DFT (PBE) gives FeCoPt (P3m1) a N(E) within ~0.2 eV of EF of 1.137 states/eV per atom, an avg. Fermi velocity vF of 2.779 10⁵ m/s, a spin polarization near the Fermi level of -68.73 % and a maximum local spin moment of 2.761 μB.

DFT (PBEsol) gives GaK3O3 (C2/m, No. 12) a formation energy of -1.67 eV atom⁻¹.

GW (G0W0 from PBE) gives perovskite KMgF3 (Pm-3m) a calculated energy gap of 11.37 eV.

CHGNet 0.3.0 (machine-learned potential) gives Hf5NbC3N3 (P3m1) (+1% biaxial strain in the (0001) plane) an E_strain of 2.666 meV atom⁻¹ and an average in-plane stress (σxx + σyy)/2 (tensile > 0) of 3.531 GPa.

DFT (PBE) predicts that CsCl-type HgLa (Pm-3m, No. 221) has a formation energy of -0.51 eV atom⁻¹.

DFT (PBE) predicts that ZnMnNa2Sb2 (P-4m2, No. 115) (+3% (001) biaxial strain) has a volume of 25.4 Å³ per atom.

DFT (PBEsol) predicts that HfTi2CN2 (P3m1, No. 156) (-1.2% (0001) biaxial strain) has a relative change in the (0001) interplanar spacing of 0.807 %.

rev-vdW-DF2 gives WHf4Si5 (R-3m, No. 166) (remark: doubtful: it includes the strain energy of another functional's geometry) a formation energy of -0.37 eV atom⁻¹.

DFT (PBE) gives PbBeS2 (R-3m) a formation energy of -0.37 eV atom⁻¹.

SevenNet-l3i5 (machine-learned potential) predicts that RuTiPb2O6 (I4/m, No. 87) has a volume of 12.6 Å³ per atom.

LAK gives GaSc2Y2N5 (Cm, No. 8) a hole eff. mass (directional harmonic avg.) of 0.542 m₀.

DFT (LDA) predicts that high quartz (silicon(IV) oxide) (-0.75% [1-100] uniaxial strain) has a conduction-band effective mass of 0.53 m₀. Experimentally, SiO2 (amorphous) has an electron mass of 0.5 m_e (film, tunnelling effective mass, thermally grown thin oxide, Fowler-Nordheim tunnelling).